Calculations on a (100)-oriented orthorhombic La3B2N4 surface (space group Immm, orthorhombic) (3.6 Å thick) with r²SCAN+SOC yield a DOS within ~0.2 eV of EF of 0.427 states/eV per atom.
Calculations on a film, in (001) orientation, of Fe3Pt2 (t_film ≈ 9 Å, surface ∥ parent {100}_cubic) with vdW-DF-cx+SOC yield a DOS within ~0.2 eV of EF of 0.993 states/eV per atom, a maximum site-projected spin moment of 2.940 Bohr magnetons and a maximum absolute site-resolved orbital moment m_orb of 0.087 Bohr magnetons.
Calculations on a (10-10)-oriented hexagonal VMoSi surface (space group P-62m, hexagonal) (5.7 Å thick) with LDA yield a DOS within ~0.2 eV of EF of 0.904 states/eV per atom.
With r2SCAN, we obtain for a (110)-oriented B2 CaPd surface (12.3 Å thick) (remark: doubtful) a DOS within ~0.2 eV of EF of 0.340 states/eV per atom.
With r²SCAN+rVV10, we obtain for a (001)-oriented tetragonal ScTiSi surface (space group P4/nmm, tetragonal) (14.3 Å thick) a DOS within ~0.2 eV of EF of 0.768 states/eV per atom.
Calculations on a (001)-oriented orthorhombic Pd4Ag surface (space group Immm, orthorhombic) (6.9 Å thick) with r2SCAN yield a DOS within ~0.2 eV of EF of 1.689 states/eV per atom.
With PBEsol, we obtain for a film, in (001) orientation, of IrRh2 (~11 Å thick, outermost Ir replaced by Pt) a DOS within ~0.2 eV of EF of 1.308 states/eV per atom.
Calculations on rhombohedral Ru2Co2NiAl5 (space group R-3m, rhombohedral) with PBEsol yield a DOS within ~0.2 eV of EF of 0.206 states/eV per atom, a G_Hill of 122.8 GPa, a VRH-averaged elastic modulus E of 305.8 GPa, a second-order elastic constant C11 of 369.0 GPa, a second-order elastic constant C12 of 119.4 GPa and a second-order elastic constant C13 of 110.7 GPa.